With MACE-MPA-0 (machine-learned potential), we obtain for NaInClBr (P4mm) (remark: without LO-TO splitting) a highest phonon wavenumber at q = 0 (without LO–TO splitting) of 178 cm⁻¹.